First-principles data

## gallium zinc oxide (amorphous, 1 Ga per 1 Zn), Ga atom (bonded to 4 O; 3.19 Å from the defect) at interstitial H (charge -1; as H on metal; nearest metals Zn at 1.7 Å, Ga at 1.8 Å, Zn at 3.1 Å, Zn at 3.2 Å and Ga at 3.2 Å)
LAK on r²SCAN geometries results
remark: such values missed their lab check; a learned potential made the glass; usually not the lowest form at this charge
quadrupole coupling C_Q of ⁷¹Ga: 17.2 MHz

## gallium zinc oxide (amorphous, 2 Ga per 1 Zn), Ga atom (bonded to 4 O; 3.41 Å from the defect) at an O vacancy holding two H (charge +2; as one H on metal and a hydroxyl; the missing O was bonded to 2 Ga and 2 Zn; nearest metals Ga at 1.9 Å, Zn at 1.9 Å, Ga at 2.4 Å, Zn at 2.5 Å and Zn at 3.3 Å)
r2SCAN results
remark: such values missed their lab check; a learned potential made the glass
quadrupole coupling C_Q of ⁷¹Ga: 14.7 MHz
field-gradient asymmetry η: 0.47

## indium gallium oxide (amorphous, 1 In per 5 Ga), Ga atom (bonded to 5 O; to 4 O without the defect; 3.64 Å from the defect) at an O vacancy (charge +2; the missing O was bonded to 3 Ga; nearest metals Ga at 1.8 Å, Ga at 1.9 Å, Ga at 3.3 Å, Ga at 3.5 Å and Ga at 3.6 Å)
HSE06 on r²SCAN geometries results
remark: such values missed their lab check; a learned potential made the glass; includes a lasting rearrangement of the glass
quadrupole coupling C_Q of ⁷¹Ga: 12.2 MHz

## indium gallium oxide (amorphous, 1 In per 2 Ga), Ga atom (bonded to 5 O; 3.99 Å from the defect) at interstitial H (charge +1; as a hydroxyl; nearest metals Ga at 2.4 Å, Ga at 2.4 Å, Ga at 3.0 Å, Ga at 3.1 Å and In at 3.4 Å)
LAK on r²SCAN geometries results
remark: such values missed their lab check; a learned potential made the glass
quadrupole coupling C_Q of ⁷¹Ga: 8.4 MHz

## amorphous Ga-Zn oxide (Ga:Zn = 5:1), Ga atom (with a share of the trapped electrons; neighbours O at 1.89, 1.89 and 1.91 Å; nearest metal Ga at 2.41 Å; 1.41 Å from the defect) at an O vacancy (charge 0; the missing O was bonded to 3 Ga and 1 Zn; nearest metals Ga at 1.4 Å, Ga at 1.8 Å, Zn at 2.6 Å, Ga at 2.8 Å and Ga at 3.5 Å)
r2SCAN results
remark: such values missed their lab check; a learned potential made the glass; includes a lasting rearrangement of the glass
quadrupole coupling C_Q of ⁷¹Ga: 23.7 MHz
field-gradient asymmetry η: 0.28

## amorphous Ga2O3 (a-Ga2O3), Ga atom (bonded to 5 O; 3.67 Å from the defect) at an O vacancy (charge +2; the missing O was bonded to 3 Ga; nearest metals Ga at 1.9 Å, Ga at 2.2 Å, Ga at 2.9 Å, Ga at 3.0 Å and Ga at 3.2 Å)
HSE06 on r²SCAN geometries results
remark: such values missed their lab check; a learned potential made the glass; includes a lasting rearrangement of the glass
quadrupole coupling C_Q of ⁷¹Ga: -11.2 MHz

## amorphous InGaZnO_x (In/Ga/Zn molar ratio 1/4/1), Ga atom (bonded to 4 O; to 5 O without the defect; 2.19 Å from the defect) at an O vacancy (charge 0; the missing O was bonded to 2 Ga and 1 Zn; nearest metals Ga at 1.6 Å, Zn at 1.7 Å, Ga at 2.2 Å, Ga at 2.6 Å and In at 3.3 Å)
r2SCAN results
remark: such values missed their lab check; a learned potential made the glass
quadrupole coupling C_Q of ⁷¹Ga: 21.3 MHz
field-gradient asymmetry η: 0.44

## amorphous InGaZnO_x (In/Ga/Zn molar ratio 2/3/1), Ga atom (bonded to 4 O; to 5 O without the defect; 2.14 Å from the defect) at an O vacancy holding one H (charge -1; as H on metal; the missing O was bonded to 1 In, 1 Ga and 2 Zn; nearest metals Zn at 1.8 Å, Zn at 1.9 Å, Ga at 2.1 Å, In at 2.4 Å and In at 3.4 Å)
r2SCAN results
remark: such values missed their lab check; a learned potential made the glass; metals trap two of the electrons, and in HSE06 such forms are almost never as stable as charge +1
quadrupole coupling C_Q of ⁷¹Ga: 47.4 MHz
field-gradient asymmetry η: 0.28

## amorphous InGaZnO_x (In/Ga/Zn molar ratio 3/2/1), Ga atom (bonded to 4 O and 1 H; to 4 O without the defect; 1.97 Å from the defect) at interstitial H (charge -1; as H on metal; nearest metals In at 1.8 Å, Ga at 2.0 Å, Zn at 2.0 Å, Ga at 2.8 Å and Ga at 3.1 Å)
HSE06 on r²SCAN geometries results
remark: such values missed their lab check; a learned potential made the glass; usually not the lowest form at this charge
quadrupole coupling C_Q of ⁷¹Ga: 15.2 MHz

## gallium zinc oxide (amorphous, 1 Ga per 2 Zn), Ga atom (bonded to 4 O; 3.59 Å from the defect) at an O vacancy holding two H (charge 0; as two H on metals; the missing O was bonded to 4 Zn; nearest metals Zn at 1.6 Å, Zn at 1.8 Å, Zn at 2.3 Å, Zn at 2.6 Å and Zn at 3.4 Å)
LAK on r²SCAN geometries results
remark: such values missed their lab check; a learned potential made the glass; the sign means little, as η is near 1
quadrupole coupling C_Q of ⁷¹Ga: 8.0 MHz

## indium gallium oxide (amorphous, 1 In per 1 Ga), Ga atom (neighbours O at 1.89, 1.90, 1.92 and 1.92 Å; H at 1.74 Å; nearest metal In at 2.97 Å; 1.74 Å from the defect) at interstitial H (charge -1; as H on metal; nearest metals Ga at 1.7 Å, In at 1.9 Å, Ga at 2.9 Å, Ga at 3.0 Å and In at 3.5 Å)
LAK on r²SCAN geometries results
remark: such values missed their lab check; a learned potential made the glass; usually not the lowest form at this charge
quadrupole coupling C_Q of ⁷¹Ga: 9.9 MHz
field-gradient asymmetry η: 0.37